First-principles data

Within vdW-DF2, IrNiCuAl3 (P4mm) is found to have a density of states within about 0.2 eV of the Fermi level of 0.295 states/eV per atom, a shear modulus (Hill average) of 59.56 GPa, a Young's modulus (Hill average) of 156.2 GPa, an elastic constant C11 of 189.7 GPa, an elastic constant C12 of 116.6 GPa and an elastic constant C13 of 113.1 GPa.
Within MS-B86bl, MgMn$_{4}$Nb (#216) is found to have a density of states within about 0.2 eV of the Fermi level of 0.800 states/eV per atom, a spin polarisation near the Fermi level of 47.38 % and a largest spin moment on one atom of 0.894 μB.
LiCu6Ge (P-6m2) was studied in DFT-LDA, where its density of states within about 0.2 eV of the Fermi level equals 0.279 states/eV per atom.
Within TM, Ni$_{3}$Ti (#221) (at the lattice parameters of TiIr$_{3}$) (remark: doubtful: the average over energy may be far from the value at the Fermi level itself, and can even change the other way) is found to have a density of states within about 0.2 eV of the Fermi level of 0.800 states/eV per atom and a mean Fermi velocity of 1.300 10⁵ m/s.
Ba$_{2}$O$_{6}$ScZr (#225) was studied in r²SCAN, where its density of states within about 0.2 eV of the Fermi level equals 0.696 states/eV per atom, its shear modulus (Hill average) equals 80.06 GPa, its Young's modulus (Hill average) equals 202.2 GPa, its Poisson's ratio (Hill average) equals 0.263, its longitudinal speed of sound in a polycrystal equals 6.608 km/s and its transverse speed of sound in a polycrystal equals 3.748 km/s.
Co2HfSi2 (I4/mmm) (-1.5% biaxial strain in the (100) plane) was studied in BLYP, where its density of states within about 0.2 eV of the Fermi level equals 0.591 states/eV per atom, its energy relative to the unstrained cell equals 6.217 meV/atom and its mean in-plane stress, positive in tension equals -4.820 GPa.
In$_{2}$Ir (#189) was studied in optB88-vdW, where its density of states within about 0.2 eV of the Fermi level equals 0.368 states/eV per atom.
Ti4RuCu (P4/mmm) (on the lattice of Ti4RuAg) was studied in GGA-PBEsol, where its density of states within about 0.2 eV of the Fermi level equals 0.686 states/eV per atom, its Drude plasma energy (mean over directions) equals 3.510 eV, its Drude plasma energy (in the basal plane) equals 3.969 eV, its Drude plasma energy (along c) equals 2.335 eV, its resistivity times mean free path, ρλ (mean over directions) equals 15.46 10⁻¹⁶ Ω m² and its resistivity times mean free path, ρλ (in the basal plane) equals 11.74 10⁻¹⁶ Ω m².
Cu$_{2}$Sn$_{2}$YZr (#187) was studied in r²SCAN, where its density of states within about 0.2 eV of the Fermi level equals 0.340 states/eV per atom.
HfTi2Cu3 (P-3m1) was studied in MS-B86bl, where its density of states within about 0.2 eV of the Fermi level equals 0.642 states/eV per atom, its spin polarisation near the Fermi level equals 8.82 % and its largest spin moment on one atom equals 0.844 μB.
Mg2MoPt3 (P4/mmm) was studied in GGA-PBEsol, where its density of states within about 0.2 eV of the Fermi level equals 0.418 states/eV per atom, its shear modulus (Hill average) equals 93.67 GPa, its Young's modulus (Hill average) equals 238.2 GPa, its elastic constant C11 equals 352.2 GPa, its elastic constant C12 equals 52.63 GPa and its elastic constant C13 equals 127.5 GPa.
InPt$_{2}$Ti (#123) (at the lattice parameters of ScPt$_{2}$In) was studied in HSE, where its density of states within about 0.2 eV of the Fermi level equals 0.516 states/eV per atom and its mean Fermi velocity equals 4.412 10⁵ m/s.
WMo2 (Cmcm) was studied in GGA-PBEsol, where its density of states within about 0.2 eV of the Fermi level equals 0.574 states/eV per atom, its Drude plasma energy (mean over directions) equals 7.878 eV and its resistivity times mean free path, ρλ (mean over directions) equals 7.132 10⁻¹⁶ Ω m².
Within r²SCAN, indium monobismuthide (InBi) (#129) (+1.5% shear, axes [100] and [001]) (remark: doubtful: it relaxed to a cell whose proportions differ from the given one's by over 8%) is found to have a density of states within about 0.2 eV of the Fermi level of 0.246 states/eV per atom, a mean Fermi velocity of 6.466 10⁵ m/s, an energy relative to the unstrained cell of 0.472 meV/atom and a shear stress of 0.305 GPa.
AsIn$_{5}$N$_{2}$P$_{2}$ (#160) ((0001)-plane biaxial strain: +2.4%, cell clamped out of plane) was studied in r²SCAN+SOC, where its density of states within about 0.2 eV of the Fermi level equals 0.070 states/eV per atom.
Within mBEEF, STi$_{2}$ (#194) (at the lattice parameters of Hf$_{2}$S) is found to have a density of states within about 0.2 eV of the Fermi level of 0.895 states/eV per atom.
PtRhY (#74) (at the lattice parameters of LaRhPt) was studied in r²SCAN, where its density of states within about 0.2 eV of the Fermi level equals 0.850 states/eV per atom, its Drude plasma energy (mean over directions) equals 4.071 eV and its resistivity times mean free path, ρλ (mean over directions) equals 12.08 10⁻¹⁶ Ω m².
PtTe$_{5}$ (#65) (P = 1.5 GPa) was studied in r²SCAN, where its density of states within about 0.2 eV of the Fermi level equals 0.310 states/eV per atom.
Within rVV10, AlLaPt (#129) is found to have a density of states within about 0.2 eV of the Fermi level of 0.639 states/eV per atom.
Pt$_{3}$SSe$_{4}$Te (#156) was studied in HSEsol, where its density of states within about 0.2 eV of the Fermi level equals 0.129 states/eV per atom.
Within HSE, Mg3ZnO (Pm-3m) is found to have a density of states within about 0.2 eV of the Fermi level of 0.182 states/eV per atom, an elastic constant C11 of 64.31 GPa, an elastic constant C12 of 76.69 GPa and an elastic constant C44 of 69.39 GPa.
Within DFT-LDA, MoNbSi$_{5}$Ti (#123) is found to have a density of states within about 0.2 eV of the Fermi level of 0.783 states/eV per atom.
CsF$_{6}$Tc (#225) was studied in AM05, where its density of states within about 0.2 eV of the Fermi level equals 2.094 states/eV per atom, its shear modulus (Hill average) equals 2.45 GPa, its Young's modulus (Hill average) equals 6.77 GPa, its elastic constant C11 equals 23.60 GPa, its elastic constant C12 equals 2.70 GPa and its elastic constant C44 equals 0.32 GPa.
CuZn2Ge (Pmm2) was studied in HSE, where its density of states within about 0.2 eV of the Fermi level equals 0.239 states/eV per atom and its mean Fermi velocity equals 10.31 10⁵ m/s.